{"compound": "AgLaSe2", "space_group": "P21/c", "method": "r²SCAN", "density [g/cm³]": 6.60, "energy above competing phases [meV/atom]": -14, "cohesive energy [eV/atom]": 4.50}